First-principles data

Al2Cu (P-3m1) (+2% biaxial strain in the (0001) plane) was studied in r²SCAN, where its min. optical phonon freq. at Γ (imag. as negative) equals 156.1 cm^-1. Within MACE-MPA-0 (machine-learned potential), ordered Hf₀.₂₅Zr₀.₇₅SiSe (No. 107) (remark: doubtful: it relaxed to a cell whose proportions differ from the given one's by over 8%) is found to have a min. optical phonon freq. at Γ (imag. as negative) of 99.77 cm^-1.